crystal & symmetry & case & functional & remark & result \\
\hline
SrMgAuSi2 & I-4m2 & - & MACE-MPA-0 (machine-learned potential) & - & isotropic shear modulus μ (Hill approximation) 42.50 GPa; E$_{VRH}$ 105.3 GPa; c$_{11}$ 125.2 GPa; c$_{12}$ 26.23 GPa; c$_{13}$ 43.56 GPa; c$_{33}$ 131.1 GPa \\
AgAlS2 & Amm2 & - & HSE06 & doubtful: it includes the strain energy of another functional's geometry & formation energy per atom -0.71 eV per atom \\
CdMnSe2 & Cm & -0.8% biaxial strain in the (001) plane & PBE0 & - & computed electronic band gap 2.83 eV \\
HZn2PO5 & P-1 & - & mBJ & - & m$_{e}$* 0.51 m_0 \\
La$_{4}$Ge$_{2}$SSe & Cmmm & - & r²SCAN & - & formation energy per atom -1.72 eV per atom \\
Hf$_{2}$TiSiO$_{8}$ & P2/m & at 9 GPa & MS-B86bl & doubtful & m$_{e}$* 1.27 m_0 \\
MgSn2Sb2 & R-3m & on the lattice of MgSn2As2 & r²SCAN & - & average DOS within approximately ±0.2 eV of the Fermi level 0.248 states/eV per atom; isotropic shear modulus μ (Hill approximation) 40.34 GPa; E$_{VRH}$ 105.7 GPa; c$_{11}$ 151.8 GPa; c$_{12}$ 58.94 GPa; c$_{13}$ 75.37 GPa \\
InGaAlSb$_{3}$ & Cm & -3% uniaxial strain along [001] & HSE06 & - & volume 30.6 Å3/atom \\